Simulation summary

formula & symmetry & measured & method & remark & Pugh ratio (K/G) & compressional wave velocity [km s⁻¹] & transverse elastic wave velocity v$_{t}$ [km s⁻¹] & mean acoustic wave velocity [km s⁻¹] & Debye temperature θ$_{D}$ [K] & κ$_{L}$,min [W/m-K] \\
\hline
Rb2TiSi6O15 & Cc & - & r2SCAN & - & 1.03 & 5.58 & 3.63 & 3.98 & 489 & 1.2 \\
Pt$_{7}$TiCa$_{2}$P$_{3}$ & I$\bar{4}$m2, tetragonal & - & r2SCAN & metallic, and in good metals electrons carry most of the heat & 2.99 & 4.46 & 2.14 & 2.41 & 280 & 0.74 \\
Sr$_{2}$SiS$_{4}$ & P2$_{1}$/m, monoclinic & - & r2SCAN & - & 2.07 & 4.43 & 2.40 & 2.68 & 274 & 0.61 \\
Mn$_{3}$WP$_{6}$O$_{24}$ & R3, rhombohedral & - & r2SCAN+U & - & 1.28 & 6.38 & 3.95 & 4.36 & 563 & 1.5 \\
Hf2Pd2Ag2InAl & P-4m2 & - & r2SCAN & metallic, and in good metals electrons carry most of the heat & 4.27 & 4.16 & 1.76 & 1.98 & 227 & 0.63 \\
Sn$_{3}$Mn$_{3}$Te$_{2}$O$_{16}$ & Cm, monoclinic & - & r2SCAN+U & - & 2.19 & 5.72 & 3.05 & 3.40 & 433 & 1.2 \\
CuIr2Te4 & Fd-3m & - & r2SCAN & metallic, and in good metals electrons carry most of the heat & 2.92 & 3.67 & 1.78 & 2.00 & 206 & 0.48 \\
ZnAg$_{2}$Sc$_{3}$ & P4/mmm, tetragonal & - & r2SCAN & metallic, and in good metals electrons carry most of the heat & 2.23 & 4.83 & 2.56 & 2.86 & 317 & 0.77 \\
Ni3C & P6322 & - & r2SCAN & metallic, and in good metals electrons carry most of the heat & 2.90 & 6.44 & 3.13 & 3.52 & 494 & 1.6 \\
IrNi & I4$_{1}$/amd, tetragonal & - & r2SCAN & metallic, and in good metals electrons carry most of the heat & 2.06 & 5.38 & 2.92 & 3.26 & 419 & 1.2 \\
Ag$_{5}$Cl$_{5}$F$_{2}$ & C2/m, monoclinic & - & r2SCAN & metallic, and in good metals electrons carry most of the heat & 3.59 & 2.91 & 1.31 & 1.48 & 161 & 0.41 \\
cubic perovskite BaLiF$_{3}$ & - & longitudinal speed of sound = 5.082 km/s (cubic, 293 K, Hill average of single-crystal elastic constants, ultrasonic pulse), transverse speed of sound = 2.956 km/s (cubic, 293 K, Hill average of single-crystal elastic constants, ultrasonic pulse), Debye temperature = 417.9 K (single crystal, 293 K, from elastic constants, from Hill average velocities, ultrasonic pulse) & r2SCAN & - & 1.63 & 5.25 & 3.05 & 3.38 & 433 & 1.2 \\
CdDyCsTe$_{3}$ & Cmcm, orthorhombic & - & r2SCAN+rVV10 & - & 1.51 & 2.65 & 1.57 & 1.74 & 156 & 0.29 \\
Ba$_{2}$CuAs$_{2}$O$_{8}$ & P$\bar{1}$, triclinic & - & r2SCAN & - & 2.42 & 4.18 & 2.16 & 2.42 & 290 & 0.77 \\
Zr5Ni4P4 & I4/m & - & r2SCAN & metallic, and in good metals electrons carry most of the heat & 1.78 & 6.61 & 3.75 & 4.16 & 505 & 1.3 \\
Zn3Al12Ge & P4/mmm & - & r2SCAN & metallic, and in good metals electrons carry most of the heat & 3.12 & 5.66 & 2.68 & 3.02 & 358 & 0.97 \\